We ran r²SCAN on NbRh5 in Cmmm (-1.2% biaxial strain in the (001) plane) and found that its lowest zone-center optical phonon frequency (negative if imaginary) is 144.9 cm⁻¹.

We ran LDA on tetragonal MgScCuPt in P4mm and found that its E_form is -0.6 eV/atom.

When tetragonal RbF2 in I4/mmm (+3% uniaxial deformation along [100]) is calculated with r²SCAN (remark: without LO-TO splitting), the highest-frequency Γ mode without LO–TO splitting is 420 cm⁻¹.

We ran GFN1-xTB (tight binding) on tetragonal In2AlP2As in I-4m2 (at a pressure of 1 GPa) and found that its volume is 24 Å³/atom.